Relaxed structures from a DFT study of a neutral S atom on Si's site in clean Si(001)-2×1, strained by +3.0% in its plane

They can include metastable forms and reference structures, such as a clean host or a free molecule. Learned potentials proposed many of the starting structures, and made any amorphous part.

A slab (H32SSi223), relaxed in r2SCAN+rVV10 with the first 64 atoms held:
256
Lattice="15.836 0 0 0 15.836 0 0 0 30" pbc="T T F"
H 1.154 1.98 6
H 2.805 1.98 6
H 5.113 1.98 6
H 6.764 1.98 6
H 9.072 1.98 6
H 10.723 1.98 6
H 13.031 1.98 6
H 14.682 1.98 6
H 1.154 5.939 6
H 2.805 5.939 6
H 5.113 5.939 6
H 6.764 5.939 6
H 9.072 5.939 6
H 10.723 5.939 6
H 13.031 5.939 6
H 14.682 5.939 6
H 1.154 9.898 6
H 2.805 9.898 6
H 5.113 9.898 6
H 6.764 9.898 6
H 9.072 9.898 6
H 10.723 9.898 6
H 13.031 9.898 6
H 14.682 9.898 6
H 1.154 13.857 6
H 2.805 13.857 6
H 5.113 13.857 6
H 6.764 13.857 6
H 9.072 13.857 6
H 10.723 13.857 6
H 13.031 13.857 6
H 14.682 13.857 6
Si 0 1.98 6.942
Si 3.959 1.98 6.942
Si 7.918 1.98 6.942
Si 11.877 1.98 6.942
Si 0 5.939 6.942
Si 3.959 5.939 6.942
Si 7.918 5.939 6.942
Si 11.877 5.939 6.942
Si 0 9.898 6.942
Si 3.959 9.898 6.942
Si 7.918 9.898 6.942
Si 11.877 9.898 6.942
Si 0 13.857 6.942
Si 3.959 13.857 6.942
Si 7.918 13.857 6.942
Si 11.877 13.857 6.942
Si 0 0 8.273
Si 3.959 0 8.273
Si 7.918 0 8.273
Si 11.877 0 8.273
Si 0 3.959 8.273
Si 3.959 3.959 8.273
Si 7.918 3.959 8.273
Si 11.877 3.959 8.273
Si 0 7.918 8.273
Si 3.959 7.918 8.273
Si 7.918 7.918 8.273
Si 11.877 7.918 8.273
Si 0 11.877 8.273
Si 3.959 11.877 8.273
Si 7.918 11.877 8.273
Si 11.877 11.877 8.273
Si 1.979 0 9.599
Si 5.939 0 9.604
Si 9.897 0 9.596
Si 13.856 0 9.604
Si 1.98 3.959 9.598
Si 5.939 3.959 9.604
Si 9.898 3.959 9.596
Si 13.856 3.959 9.604
Si 1.979 7.918 9.598
Si 5.939 7.918 9.604
Si 9.897 7.918 9.596
Si 13.856 7.918 9.604
Si 1.98 11.877 9.599
Si 5.939 11.877 9.604
Si 9.898 11.877 9.596
Si 13.856 11.877 9.604
Si 1.979 1.979 10.924
Si 5.939 1.979 10.935
Si 9.897 1.979 10.921
Si 13.855 1.98 10.935
Si 1.98 5.938 10.923
Si 5.939 5.938 10.934
Si 9.897 5.939 10.92
Si 13.856 5.939 10.934
Si 1.98 9.898 10.924
Si 5.94 9.897 10.935
Si 9.898 9.898 10.92
Si 13.856 9.898 10.935
Si 1.979 13.856 10.926
Si 5.94 13.856 10.934
Si 9.897 13.857 10.921
Si 13.855 13.857 10.934
Si 0.005 1.98 12.257
Si 3.953 1.979 12.257
Si 7.927 1.979 12.256
Si 11.867 1.979 12.256
Si 0.006 5.938 12.256
Si 3.953 5.939 12.257
Si 7.927 5.938 12.255
Si 11.868 5.939 12.255
Si 0.006 9.898 12.257
Si 3.954 9.897 12.257
Si 7.928 9.898 12.256
Si 11.868 9.898 12.256
Si 0.004 13.858 12.258
Si 3.955 13.855 12.258
Si 7.927 13.856 12.256
Si 11.868 13.857 12.256
Si 0.006 0.002 13.587
Si 3.954 -0.001 13.586
Si 7.934 -0.001 13.584
Si 11.866 0 13.585
Si 0.005 3.959 13.585
Si 3.948 3.959 13.584
Si 7.927 3.958 13.584
Si 11.861 3.96 13.582
Si 0.011 7.918 13.584
Si 3.954 7.918 13.585
Si 7.934 7.918 13.582
Si 11.868 7.919 13.584
Si 0.005 11.878 13.586
Si 3.952 11.875 13.587
Si 7.929 11.877 13.585
Si 11.861 11.878 13.584
Si 13.851 0.004 14.895
Si 1.977 3.958 14.933
Si 5.939 3.957 14.889
Si 9.894 3.957 14.939
Si 13.846 3.96 14.888
Si 1.982 7.919 14.932
Si 5.949 7.917 14.888
Si 9.901 7.92 14.939
Si 13.857 7.92 14.889
Si 1.979 11.879 14.931
Si 5.944 11.873 14.895
Si 9.895 11.88 14.94
Si 13.847 11.88 14.889
Si 1.98 15.834 14.931
Si 5.948 15.833 14.889
Si 9.9 15.832 14.94
Si 5.941 1.977 16.205
Si 13.844 1.987 16.213
Si 5.943 5.938 16.205
Si 13.852 5.939 16.205
Si 5.951 9.89 16.213
Si 13.854 9.9 16.205
Si 5.946 13.855 16.209
Si 13.849 13.858 16.209
Si 1.977 1.977 16.268
Si 9.895 1.977 16.278
Si 1.979 5.939 16.267
Si 9.898 5.939 16.277
Si 1.982 9.9 16.268
Si 9.9 9.9 16.279
Si 1.979 13.856 16.27
Si 9.897 13.856 16.286
Si 3.994 1.971 17.558
Si 7.883 1.966 17.573
Si 11.9 1.98 17.586
Si 15.795 1.978 17.559
Si 3.998 5.939 17.559
Si 7.885 5.936 17.574
Si 11.91 5.941 17.574
Si 15.797 5.938 17.558
Si 4 9.899 17.559
Si 7.895 9.897 17.586
Si 11.912 9.911 17.573
Si 15.8 9.906 17.558
Si 3.999 13.859 17.559
Si 7.883 13.853 17.583
Si 11.912 13.86 17.583
Si 15.796 13.854 17.559
Si 11.902 0.003 18.916
Si 4.023 3.953 18.872
Si 7.862 3.953 18.893
Si 11.937 3.97 18.917
Si 15.804 3.957 18.882
Si 3.991 7.92 18.882
Si 7.858 7.907 18.918
Si 11.932 7.924 18.893
Si 15.772 7.924 18.872
Si 4.036 11.881 18.88
Si 7.892 11.874 18.916
Si 11.943 11.882 18.915
Si 15.805 11.88 18.893
Si 3.99 15.833 18.894
Si 7.852 15.831 18.915
Si 15.759 15.832 18.88
Si 9.887 3.869 20.113
Si 2.007 3.955 20.089
Si 1.951 7.922 20.089
Si 9.908 8.007 20.114
Si 2.014 11.881 20.088
Si 9.923 11.886 20.138
Si 1.944 15.831 20.089
Si 9.872 15.828 20.139
Si 5.941 3.945 20.323
Si 13.891 3.944 20.334
Si 5.904 7.933 20.334
Si 13.854 7.932 20.323
Si 5.954 11.883 20.334
Si 13.888 11.882 20.345
Si 5.907 15.831 20.345
Si 13.84 15.83 20.334
S 9.897 5.938 21.187
Si 1.979 1.976 21.376
Si 1.979 5.938 21.372
Si 1.98 9.901 21.376
Si 1.979 13.856 21.384
Si 9.897 13.857 21.422
Si 9.905 1.942 21.469
Si 9.889 9.936 21.468
Si 5.931 1.981 21.713
Si 13.874 1.963 21.71
Si 5.94 5.933 21.663
Si 13.855 5.944 21.663
Si 5.92 9.914 21.71
Si 13.864 9.896 21.712
Si 5.938 13.851 21.722
Si 13.857 13.862 21.722
Si 11.701 5.855 22.818
Si 8.093 6.017 22.819
Si 0.138 1.871 22.906
Si 8.012 1.879 22.946
Si 11.793 2.047 22.92
Si 3.823 2.075 22.901
Si 3.837 5.842 22.9
Si 0.121 6.036 22.9
Si 0.136 9.802 22.901
Si 8.001 9.831 22.919
Si 3.82 10.006 22.907
Si 11.783 9.996 22.945
Si 3.828 13.755 22.91
Si 11.758 13.77 22.917
Si 8.036 13.945 22.919
Si 0.131 13.957 22.909
Si 8.99 3.921 23.432
Si 10.805 7.954 23.427
Si 10.879 0.001 23.56
Si 1.002 3.956 23.604
Si 2.956 7.922 23.604
Si 1.01 11.881 23.615
Si 8.912 11.877 23.562
Si 2.949 15.831 23.614
Si 3.223 3.961 24.246
Si 11.191 4 24.208
Si 0.734 7.916 24.249
Si 8.605 7.876 24.202
Si 3.23 11.88 24.274
Si 11.138 11.884 24.275
Si 0.729 15.833 24.271
Si 8.655 15.829 24.281

A slab (H32SSi223), relaxed in r2SCAN+rVV10 with the first 64 atoms held:
256
Lattice="15.836 0 0 0 15.836 0 0 0 30" pbc="T T F"
H 1.154 1.98 6
H 2.805 1.98 6
H 5.113 1.98 6
H 6.764 1.98 6
H 9.072 1.98 6
H 10.723 1.98 6
H 13.031 1.98 6
H 14.682 1.98 6
H 1.154 5.939 6
H 2.805 5.939 6
H 5.113 5.939 6
H 6.764 5.939 6
H 9.072 5.939 6
H 10.723 5.939 6
H 13.031 5.939 6
H 14.682 5.939 6
H 1.154 9.898 6
H 2.805 9.898 6
H 5.113 9.898 6
H 6.764 9.898 6
H 9.072 9.898 6
H 10.723 9.898 6
H 13.031 9.898 6
H 14.682 9.898 6
H 1.154 13.857 6
H 2.805 13.857 6
H 5.113 13.857 6
H 6.764 13.857 6
H 9.072 13.857 6
H 10.723 13.857 6
H 13.031 13.857 6
H 14.682 13.857 6
Si 0 1.98 6.942
Si 3.959 1.98 6.942
Si 7.918 1.98 6.942
Si 11.877 1.98 6.942
Si 0 5.939 6.942
Si 3.959 5.939 6.942
Si 7.918 5.939 6.942
Si 11.877 5.939 6.942
Si 0 9.898 6.942
Si 3.959 9.898 6.942
Si 7.918 9.898 6.942
Si 11.877 9.898 6.942
Si 0 13.857 6.942
Si 3.959 13.857 6.942
Si 7.918 13.857 6.942
Si 11.877 13.857 6.942
Si 0 0 8.273
Si 3.959 0 8.273
Si 7.918 0 8.273
Si 11.877 0 8.273
Si 0 3.959 8.273
Si 3.959 3.959 8.273
Si 7.918 3.959 8.273
Si 11.877 3.959 8.273
Si 0 7.918 8.273
Si 3.959 7.918 8.273
Si 7.918 7.918 8.273
Si 11.877 7.918 8.273
Si 0 11.877 8.273
Si 3.959 11.877 8.273
Si 7.918 11.877 8.273
Si 11.877 11.877 8.273
Si 1.98 0 9.599
Si 5.939 0 9.604
Si 9.898 0 9.596
Si 13.856 0 9.604
Si 1.979 3.959 9.598
Si 5.939 3.959 9.604
Si 9.897 3.959 9.596
Si 13.856 3.959 9.604
Si 1.98 7.918 9.598
Si 5.939 7.918 9.604
Si 9.898 7.918 9.596
Si 13.856 7.918 9.604
Si 1.98 11.877 9.599
Si 5.939 11.877 9.604
Si 9.897 11.877 9.596
Si 13.856 11.877 9.604
Si 1.98 1.979 10.924
Si 5.94 1.98 10.934
Si 9.898 1.979 10.921
Si 13.856 1.979 10.935
Si 1.98 5.939 10.923
Si 5.939 5.939 10.934
Si 9.898 5.939 10.92
Si 13.856 5.938 10.934
Si 1.979 9.898 10.924
Si 5.939 9.898 10.935
Si 9.897 9.898 10.921
Si 13.855 9.897 10.934
Si 1.98 13.857 10.926
Si 5.94 13.857 10.935
Si 9.898 13.857 10.921
Si 13.855 13.856 10.934
Si 0.006 1.978 12.257
Si 3.954 1.98 12.257
Si 7.927 1.978 12.256
Si 11.868 1.979 12.256
Si 0.006 5.938 12.257
Si 3.953 5.939 12.257
Si 7.927 5.939 12.255
Si 11.868 5.938 12.255
Si 0.005 9.897 12.257
Si 3.953 9.899 12.257
Si 7.927 9.898 12.256
Si 11.868 9.899 12.256
Si 0.004 13.855 12.259
Si 3.955 13.858 12.259
Si 7.927 13.857 12.256
Si 11.868 13.856 12.256
Si 0.005 -0.001 13.586
Si 3.952 0.003 13.587
Si 7.929 0 13.586
Si 11.861 0 13.584
Si 0.011 3.958 13.584
Si 3.954 3.96 13.585
Si 7.934 3.959 13.582
Si 11.868 3.959 13.584
Si 0.005 7.917 13.585
Si 3.948 7.919 13.584
Si 7.927 7.918 13.584
Si 11.861 7.918 13.582
Si 0.007 11.874 13.587
Si 3.954 11.879 13.586
Si 7.934 11.877 13.584
Si 11.867 11.877 13.586
Si 5.943 0.004 14.895
Si 1.982 3.958 14.933
Si 5.949 3.96 14.888
Si 9.901 3.957 14.938
Si 13.857 3.957 14.889
Si 1.977 7.919 14.933
Si 5.938 7.92 14.889
Si 9.894 7.92 14.938
Si 13.847 7.917 14.888
Si 1.98 11.879 14.932
Si 5.948 11.88 14.889
Si 9.9 11.88 14.94
Si 13.852 11.873 14.895
Si 1.979 15.834 14.932
Si 9.895 15.833 14.94
Si 13.847 15.833 14.889
Si 5.951 1.987 16.213
Si 13.854 1.977 16.206
Si 5.943 5.939 16.205
Si 13.852 5.938 16.204
Si 5.941 9.9 16.206
Si 13.844 9.89 16.213
Si 5.946 13.858 16.209
Si 13.849 13.855 16.209
Si 1.982 1.977 16.268
Si 9.9 1.977 16.278
Si 1.979 5.939 16.268
Si 9.898 5.938 16.276
Si 1.977 9.901 16.268
Si 9.895 9.9 16.278
Si 1.979 13.857 16.271
Si 9.898 13.857 16.285
Si 4 1.977 17.56
Si 7.896 1.98 17.586
Si 11.912 1.966 17.574
Si 15.8 1.971 17.558
Si 3.998 5.937 17.559
Si 7.885 5.942 17.573
Si 11.91 5.935 17.572
Si 15.797 5.94 17.558
Si 3.995 9.906 17.558
Si 7.884 9.911 17.574
Si 11.9 9.897 17.586
Si 15.795 9.9 17.559
Si 3.999 13.853 17.56
Si 7.884 13.861 17.582
Si 11.911 13.852 17.582
Si 15.796 13.86 17.56
Si 7.893 0.004 18.916
Si 3.991 3.957 18.883
Si 7.858 3.971 18.916
Si 11.932 3.953 18.893
Si 15.771 3.954 18.872
Si 4.024 7.923 18.872
Si 7.863 7.924 18.893
Si 11.937 7.906 18.915
Si 15.803 7.92 18.883
Si 3.991 11.879 18.894
Si 7.852 11.883 18.915
Si 11.902 11.874 18.916
Si 15.759 11.881 18.881
Si 4.036 15.832 18.881
Si 11.943 15.831 18.915
Si 15.804 15.834 18.894
Si 9.907 3.869 20.113
Si 1.951 3.957 20.089
Si 2.007 7.921 20.088
Si 9.888 8.008 20.112
Si 1.945 11.881 20.089
Si 9.872 11.887 20.138
Si 2.014 15.832 20.089
Si 9.923 15.827 20.138
Si 5.905 3.944 20.333
Si 13.853 3.946 20.323
Si 5.942 7.931 20.323
Si 13.889 7.934 20.333
Si 5.908 11.882 20.346
Si 13.839 11.884 20.334
Si 5.956 15.828 20.335
Si 13.887 15.831 20.346
S 9.898 5.939 21.187
Si 1.978 1.976 21.376
Si 1.979 5.939 21.374
Si 1.98 9.901 21.376
Si 1.979 13.857 21.385
Si 9.896 13.857 21.422
Si 9.888 1.941 21.468
Si 9.905 9.936 21.467
Si 5.923 1.963 21.709
Si 13.862 1.981 21.713
Si 5.942 5.943 21.663
Si 13.853 5.935 21.663
Si 5.934 9.896 21.714
Si 13.87 9.914 21.709
Si 5.941 13.86 21.723
Si 13.854 13.852 21.722
Si 8.095 5.856 22.82
Si 11.699 6.023 22.82
Si 3.821 1.876 22.904
Si 11.78 1.879 22.947
Si 8.003 2.046 22.92
Si 0.134 2.074 22.901
Si 0.118 5.842 22.901
Si 3.84 6.035 22.901
Si 3.825 9.803 22.901
Si 11.79 9.831 22.92
Si 0.137 10.001 22.903
Si 8.015 10.001 22.949
Si 0.129 13.757 22.908
Si 8.038 13.764 22.922
Si 11.756 13.943 22.92
Si 3.83 13.956 22.908
Si 10.801 3.922 23.429
Si 8.988 7.956 23.435
Si 2.957 3.959 23.607
Si 1 7.918 23.608
Si 2.952 11.882 23.617
Si 10.873 11.877 23.561
Si 1.006 15.832 23.617
Si 8.912 15.833 23.564
Si 0.732 3.96 24.248
Si 8.603 4 24.208
Si 3.226 7.917 24.246
Si 11.189 7.878 24.208
Si 3.229 -0.001 24.262
Si 0.729 11.878 24.262
Si 8.651 11.883 24.296
Si 11.138 15.829 24.282

A slab (H32SSi223), relaxed in r2SCAN+rVV10 with the first 64 atoms held:
256
Lattice="15.836 0 0 0 15.836 0 0 0 30" pbc="T T F"
H 1.154 1.98 6
H 2.805 1.98 6
H 5.113 1.98 6
H 6.764 1.98 6
H 9.072 1.98 6
H 10.723 1.98 6
H 13.031 1.98 6
H 14.682 1.98 6
H 1.154 5.939 6
H 2.805 5.939 6
H 5.113 5.939 6
H 6.764 5.939 6
H 9.072 5.939 6
H 10.723 5.939 6
H 13.031 5.939 6
H 14.682 5.939 6
H 1.154 9.898 6
H 2.805 9.898 6
H 5.113 9.898 6
H 6.764 9.898 6
H 9.072 9.898 6
H 10.723 9.898 6
H 13.031 9.898 6
H 14.682 9.898 6
H 1.154 13.857 6
H 2.805 13.857 6
H 5.113 13.857 6
H 6.764 13.857 6
H 9.072 13.857 6
H 10.723 13.857 6
H 13.031 13.857 6
H 14.682 13.857 6
Si 0 1.98 6.942
Si 3.959 1.98 6.942
Si 7.918 1.98 6.942
Si 11.877 1.98 6.942
Si 0 5.939 6.942
Si 3.959 5.939 6.942
Si 7.918 5.939 6.942
Si 11.877 5.939 6.942
Si 0 9.898 6.942
Si 3.959 9.898 6.942
Si 7.918 9.898 6.942
Si 11.877 9.898 6.942
Si 0 13.857 6.942
Si 3.959 13.857 6.942
Si 7.918 13.857 6.942
Si 11.877 13.857 6.942
Si 0 0 8.273
Si 3.959 0 8.273
Si 7.918 0 8.273
Si 11.877 0 8.273
Si 0 3.959 8.273
Si 3.959 3.959 8.273
Si 7.918 3.959 8.273
Si 11.877 3.959 8.273
Si 0 7.918 8.273
Si 3.959 7.918 8.273
Si 7.918 7.918 8.273
Si 11.877 7.918 8.273
Si 0 11.877 8.273
Si 3.959 11.877 8.273
Si 7.918 11.877 8.273
Si 11.877 11.877 8.273
Si 1.978 0 9.597
Si 5.938 0 9.605
Si 9.898 0 9.597
Si 13.857 0 9.608
Si 1.979 3.959 9.596
Si 5.938 3.959 9.604
Si 9.898 3.959 9.596
Si 13.857 3.959 9.605
Si 1.979 7.918 9.596
Si 5.938 7.918 9.604
Si 9.897 7.918 9.596
Si 13.856 7.918 9.605
Si 1.979 11.877 9.596
Si 5.938 11.877 9.604
Si 9.898 11.877 9.596
Si 13.857 11.877 9.605
Si 1.978 1.98 10.921
Si 5.938 1.98 10.935
Si 9.899 1.98 10.922
Si 13.857 1.983 10.939
Si 1.978 5.939 10.921
Si 5.938 5.938 10.934
Si 9.899 5.938 10.921
Si 13.857 5.939 10.936
Si 1.978 9.897 10.921
Si 5.938 9.897 10.934
Si 9.899 9.897 10.921
Si 13.857 9.897 10.936
Si 1.978 13.856 10.921
Si 5.938 13.856 10.935
Si 9.899 13.855 10.922
Si 13.857 13.854 10.939
Si 0.01 1.982 12.261
Si 3.949 1.979 12.255
Si 7.927 1.979 12.255
Si 11.868 1.982 12.26
Si 0.009 5.938 12.258
Si 3.95 5.938 12.253
Si 7.927 5.937 12.253
Si 11.869 5.939 12.258
Si 0.008 9.897 12.258
Si 3.95 9.898 12.253
Si 7.927 9.898 12.253
Si 11.868 9.897 12.258
Si 0.01 13.854 12.261
Si 3.949 13.858 12.255
Si 7.927 13.856 12.254
Si 11.868 13.855 12.26
Si 0.012 0 13.585
Si 3.948 0 13.584
Si 7.933 -0.001 13.582
Si 11.869 0 13.585
Si 0.01 3.964 13.592
Si 3.942 3.959 13.581
Si 7.928 3.959 13.583
Si 11.863 3.964 13.59
Si 0.012 7.917 13.585
Si 3.948 7.918 13.58
Si 7.935 7.917 13.578
Si 11.87 7.918 13.587
Si 0.01 11.872 13.592
Si 3.942 11.877 13.581
Si 7.928 11.876 13.583
Si 11.863 11.873 13.59
Si 1.979 0 14.937
Si 5.943 0 14.88
Si 9.901 0 14.936
Si 13.859 0 14.888
Si 5.933 3.95 14.877
Si 1.982 3.96 14.947
Si 9.891 3.959 14.944
Si 13.853 3.959 14.893
Si 1.984 7.918 14.939
Si 5.943 7.918 14.874
Si 9.899 7.918 14.938
Si 13.861 7.918 14.891
Si 1.981 11.876 14.947
Si 5.933 11.886 14.877
Si 9.891 11.877 14.944
Si 13.853 11.876 14.893
Si 5.937 1.976 16.2
Si 13.854 1.978 16.207
Si 5.937 5.936 16.184
Si 13.859 5.94 16.209
Si 5.937 9.9 16.183
Si 13.858 9.895 16.209
Si 5.937 13.86 16.2
Si 13.854 13.858 16.207
Si 1.973 1.977 16.28
Si 9.9 1.977 16.279
Si 1.975 5.949 16.289
Si 9.904 5.947 16.285
Si 1.974 9.887 16.289
Si 9.905 9.889 16.284
Si 1.973 13.859 16.28
Si 9.9 13.859 16.279
Si 3.996 1.968 17.56
Si 7.878 1.971 17.56
Si 11.917 1.974 17.574
Si 15.791 1.977 17.573
Si 4.02 5.914 17.568
Si 7.859 5.906 17.561
Si 11.92 5.935 17.578
Si 15.795 5.937 17.583
Si 4.02 9.922 17.567
Si 7.859 9.932 17.559
Si 11.92 9.899 17.578
Si 15.795 9.899 17.583
Si 3.995 13.867 17.56
Si 7.878 13.866 17.56
Si 11.917 13.86 17.574
Si 15.791 13.859 17.574
Si 3.935 7.918 18.847
Si 7.926 7.92 18.817
Si 3.984 0 18.902
Si 7.848 0 18.895
Si 11.908 -0.001 18.908
Si 15.759 0 18.905
Si 4.017 3.94 18.893
Si 7.896 3.94 18.9
Si 11.948 3.953 18.9
Si 15.795 3.954 18.903
Si 11.92 7.917 18.895
Si 15.775 7.918 18.905
Si 4.017 11.896 18.892
Si 7.896 11.897 18.899
Si 11.948 11.881 18.901
Si 15.795 11.882 18.903
Si 1.948 -0.001 20.115
Si 9.868 0 20.113
Si 1.997 3.944 20.106
Si 9.926 3.948 20.116
Si 9.884 7.918 20.126
Si 1.997 11.89 20.106
Si 9.926 11.886 20.116
Si 1.957 7.918 20.161
Si 5.913 0 20.329
Si 5.959 3.931 20.312
S 5.929 7.919 20.299
Si 5.958 11.905 20.311
Si 13.828 -0.001 20.354
Si 13.875 3.954 20.351
Si 13.838 7.917 20.36
Si 13.875 11.88 20.351
Si 1.975 1.976 21.401
Si 9.886 1.972 21.404
Si 1.981 5.912 21.4
Si 9.902 5.928 21.388
Si 1.981 9.924 21.402
Si 9.901 9.907 21.389
Si 1.976 13.859 21.4
Si 9.885 13.862 21.404
Si 5.929 1.967 21.725
Si 13.847 1.979 21.731
Si 13.849 5.934 21.725
Si 13.849 9.902 21.726
Si 5.928 13.867 21.725
Si 13.848 13.855 21.731
Si 5.946 5.837 21.769
Si 5.948 9.996 21.766
Si 0.124 1.887 22.915
Si 8.031 1.876 22.909
Si 3.827 2.069 22.907
Si 11.735 2.071 22.919
Si 3.828 5.843 22.903
Si 11.739 5.855 22.917
Si 0.126 5.991 22.908
Si 8.065 6.059 22.896
Si 0.125 9.843 22.911
Si 8.065 9.774 22.896
Si 3.829 9.99 22.902
Si 11.739 9.982 22.918
Si 3.827 13.764 22.909
Si 11.734 13.765 22.917
Si 0.125 13.944 22.914
Si 8.03 13.957 22.909
Si 10.855 0.001 23.594
Si 1.02 3.941 23.606
Si 8.885 3.956 23.573
Si 3.018 7.918 23.609
Si 10.85 7.919 23.596
Si 1.02 11.89 23.61
Si 8.882 11.877 23.575
Si 2.953 15.834 23.59
Si 0.781 7.916 24.17
Si 3.266 3.948 24.293
Si 11.111 3.969 24.258
Si 8.616 7.916 24.311
Si 3.268 11.884 24.295
Si 11.109 11.869 24.257
Si 0.731 15.833 24.257
Si 8.629 15.834 24.276
